crystal & symmetry & system & method & remark & result & measured \\
\hline
Fe$_2$Co(11-20) surface & P-6m2 & t$_{film}$ = 6.1 Å & r2SCAN & doubtful & theoretical band gap E$_g$ 0.00 eV & - \\
θ-tantalum(III) nitride & - & Zn$_\text{Ta}$ defect, 1/18 substitution & r2SCAN & - & ΔE$_{sub}$ 4.37 eV & - \\
Ca3Mg4La & P4/mmm & - & r2SCAN & - & E$_f$ -0.08 eV atom⁻¹ & - \\
Ag$_5$Te$_2$S & C2/c & - & PBEsol & - & volume per atom 23.8 Å³ per atom & - \\
Y$_2$TaPt$_9$ & P4/mmm & V$_\text{Pt}^{×}$ defect (site 2 of 4), relative to the pure elements, supercell of 24 atoms & PBEsol & - & E$_{form}$ 1.61 eV & - \\
HgGeSe & P2$_1$/m & - & r2SCAN & doubtful: it relaxed to a cell whose proportions differ from the given one's by over 8% & volume per atom 26.3 Å³ per atom & - \\
Sc2SiTe & R-3m & P substituting for Si, 1 in 7 & OFR2 & - & density of electronic states g(E) within roughly 0.4 eV on either side of the Fermi level 0.223 states/eV per atom & - \\
zinc-blende carborundum & - & Li$_\text{Si}$ defect, 1/27 substitution & r2SCAN & - & ΔE$_{sub}$ 5.40 eV & - \\
xifengite (Fe$_5$Si$_3$) & - & - & r2SCAN+rVV10 & - & density of electronic states g(E) within roughly 0.4 eV on either side of the Fermi level 0.695 states/eV per atom; electron spin polarization in an energy window around E$_F$ -60.45 %; maximum local spin moment 2.295 μB & ordered moment = 1.05 μB (D8_8 (Mn5Si3 type), for Fe, 0 K, 4d site) \\
Ti$_2$Zr$_2$Se$_7$Te & Pm & - & HSE06 & doubtful: it includes the strain energy of another functional's geometry & E$_f$ -1.34 eV atom⁻¹ & - \\
Mn$_2$Pd$_4$SnSb & R-3m & Pb$_\text{Sb}$ defect, 1/4 substitution & r2SCAN+rVV10 & - & density of electronic states g(E) within roughly 0.4 eV on either side of the Fermi level 0.390 states/eV per atom; electron spin polarization in an energy window around E$_F$ -7.04 %; cell spin magnetic moment 35.37 μB; maximum local spin moment 4.300 μB & - \\
Zn$_2$SnSiO$_6$ & C2 & Pb$_\text{Sn}$ defect, 1/4 substitution & HSE06 & - & theoretical widest gap in the density of states around E$_F$ 3.178 eV; theoretical highest occupied to lowest unoccupied eigenvalue gap 3.178 eV & - \\
MgSnP & - & (100)-oriented slab, thickness t ≈ 9 Å (ordered-cell indices), Ca substitution at the outermost Mg sites & rVV10 & - & theoretical band gap E$_g$ 0.00 eV & - \\
TiTaRu$_2$ & Cmmm & Nb$_\text{Ti}$ defect (site 2 of 2), 1/6 substitution & HSE06 & doubtful: it includes the strain energy of another functional's geometry & ΔE$_{sub}$ 1.64 eV & - \\
HfPd$_6$Zn$_5$(010) surface & Cmmm & t$_{film}$ = 18.1 Å & r2SCAN+SOC & - & vacuum work function 4.40 eV & - \\
SrPd$_4$Ag & F-43m & Ca$_\text{Sr}$ defect, 1/4 substitution & MS1 & doubtful: it includes the strain energy of another functional's geometry & ΔE$_{sub}$ -0.42 eV & - \\
FePt$_3$Ni$_4$(010) surface & Immm & t$_{film}$ = 9.4 Å & HSE06 & - & density of electronic states g(E) within roughly 0.2 eV on either side of the Fermi level 0.286 states/eV per atom; maximum local spin moment 3.696 μB & - \\
Ga8P3As5 & R3m & - & r2SCAN0 & - & theoretical widest gap in the density of states around E$_F$ 2.711 eV; theoretical highest occupied to lowest unoccupied eigenvalue gap 2.711 eV & - \\
Ga8Al3 & C2/m & neutral Al vacancy (next to 1 Al and 11 Ga), 44-atom cell & PBEsol & - & average outward displacement of the defect's nearest neighbors -0.086 Å; max. displacement of host atoms 0.139 Å & - \\
Ti$_3$Ni & Pm-3n & - & vdW-DF3-opt2 & - & density of electronic states g(E) within roughly 0.4 eV on either side of the Fermi level 1.347 states/eV per atom & - \\
Ru2CeP2(100) & No. 139 & 8.0 Å film & r2SCAN+SOC & doubtful: it includes the strain energy of another functional's geometry & surface formation energy 1.57 J/m2 & - \\
BaCa$_3$Pd$_2$O$_6$ & C2 & - & r2SCAN & doubtful & conduction-band effective mass 0.76 m_0 & - \\
MgZrRh(001) surface & Pnma & t$_{film}$ = 4.1 Å & r2SCAN & - & density of electronic states g(E) within roughly 0.2 eV on either side of the Fermi level 0.812 states/eV per atom & - \\
Zr$_3$S$_2$Se$_4$ & - & Sb$_\text{Se}$ defect (site 1 of 2) in a sheet, 1/12 substitution & vdW-DF-cx & doubtful & vacuum work function 5.52 eV & - \\